DFT results

1. Rh2YB2 (111) surface (Fddd), slab: large: RPBE adsorption energy of H by RPBE -0.52 eV, adsorption energy of N by RPBE -1.48 eV, adsorption energy of H less that of N by RPBE 0.96 eV
2. Pd3NiCsTe2 (001) surface (Amm2): RPBE adsorption energy of H by RPBE 0.14 eV
3. In5Rh6Ta (113) surface (P4/mmm): RPBE adsorption energy of H by RPBE -0.44 eV, adsorption energy of S by RPBE -1.86 eV, adsorption energy of H less that of S by RPBE 1.42 eV
4. SnPtLi2 (110) surface (F-43m): RPBE adsorption energy of H by RPBE -0.01 eV
5. Zr3Te (110) surface (I-4): RPBE adsorption energy of H by RPBE -0.73 eV, adsorption energy of OH by RPBE -1.42 eV, adsorption energy of H less that of OH by RPBE 0.69 eV
6. Ta3HfN6 (30-1) surface (P2_1/m): RPBE adsorption energy of H by RPBE -0.57 eV, adsorption energy of OH by RPBE -1.07 eV, adsorption energy of H less that of OH by RPBE 0.49 eV
7. Zr8O2N (0001) surface (P-3m1): RPBE adsorption energy of H by RPBE -0.98 eV
8. Al4CuFe3 (001) surface (P4/mmm): RPBE adsorption energy of H by RPBE -0.31 eV